Calculated properties

CaMg2Ti2O7 (Imm2) by r²SCAN => a-axis lattice constant 3.917 Å, lattice constant b 16.31 Å, length of lattice vector c 4.136 Å
Ti6Pb2O(10-10) slab (P-3m1), 5.1 Å film by GGA-PBEsol => γ_surf 1.44 J/m2